Calculated properties

PET-OMat-S (machine-learned potential) run on MnFeSb (space group P4/nmm) finished: bulk modulus = 86 GPa